Simulation summary

GaAlPBi in P3m1, #156, fixed GaAlPSb cell / HSE06 / computed E_g^dir: 0.208 eV